{"compound": "wurtzite gallium(III) nitride", "system": "pair made of H in an interstitial position and interstitial N (Hᵢ–Nᵢ), charge +1, spin 1/2, about C1 symmetry, nucleus: Ga with 4 N at 1.89 to 1.99 Å, 2.73 Å from the atom with the most spin", "method": "HSE06 hybrid DFT", "remark": "the isotropic part lacks core polarization", "isotropic ⁶⁹Ga hyperfine coupling a [MHz]": 69.3, "axial ⁶⁹Ga hyperfine coupling b (A∥ = a + 2b) [MHz]": 14.8}